monoclinic Ge₂Bi₃SbTe₈ [Pm] by LDA → average electron effective mass 0.12 mₑ
trigonal Ba₃Hf₂TiO₉ [P-3m1], neutral missing barium atom (site 2 of 2), calculated in a cell of 30 atoms by PBEsol (remark: doubtful: the moment doesn't fit the electron count, so bands are partly filled on this k-mesh) → net μ_spin per cell 1.375 μ_B, largest local magnetic moment (spin contribution) 0.137 μ_B
tetragonal Na₃Cl₂Br [I4/mmm], (110) facet, 5.7 Å thick film by PBE0@PBE → theoretical band-gap energy 6.7 eV
rhombohedral Mg₂AlIn₃S₈ [R-3m] by RPBE → formation energy per atom -0.9 eV/atom
trigonal ordered Ga₀.₅Al₀.₅N [P3m1], (11-20) facet, 9.5 Å thick film by PBE → mean nearest-neighbour distance 1.876 Å, separation of the film's two opposite outermost atomic planes 8.053 Å, smallest interatomic separation 1.803 Å
tetragonal SrCdF₄ [P4/mmm] by PBEsol (remark: doubtful: the cell and its end members may not have kept one structure) → mixing enthalpy with respect to Fm-3m CdF₂ and Fm-3m SrF₂ 22.98 meV/atom
orthorhombic bismuth selenochloride (BiSeCl) [Pnma], (010) facet, 6.2 Å thick film by LDA (remark: doubtful: it includes the strain energy of another functional's geometry) → surface formation energy 0.5 J m-2
monoclinic NbReSi₄ [C2/m] by PET-OMat-S (machine-learned potential) → cell volume per atom 14 Å^3/atom
chalcopyrite silver gallium diselenide [I-42d], (110) facet, 4.3 Å thick film by PBE → surface formation energy 0.2 J m-2
trigonal ordered Sc₀.₅Ga₀.₅N [P3m1], (11-20) facet, 5.0 Å thick film by r2SCAN → E_vac − E_CBM 2.7 eV
cubic tungstic oxide (WO₃) [Pm-3m], neutral missing tungsten atom, calculated in a cell of 32 atoms by LDA → net μ_spin per cell 5.999 μ_B, largest local magnetic moment (spin contribution) 0.695 μ_B
Ga3Al4P7 [R3m] by r2SCAN → cell length a 3.867 Å, c-axis lattice parameter 66.28 Å
orthorhombic ScVTe₁₀ [Amm2], two-dimensional (2D) nanosheet, 2L by PBE+D3(BJ) (remark: doubtful) → work function Φ 4.5 eV
monoclinic K₆Cl₅Br [P2/m], rubidium dopant on a potassium site (site 4 of 4), 1 in every 12 substituted by PBE → substitution energy E_sub 0.0 eV
magnesium metatitanate (MgTiO₃), two-dimensional (2D) nanosheet by PBEsol → cell length a 5.141 Å, thickness d from the bottommost to the topmost atom 3.007 Å
tetragonal TiSnO₄ [I-4m2], (100) facet, 5.8 Å thick film by PBEsol → surface formation energy 0.8 J m-2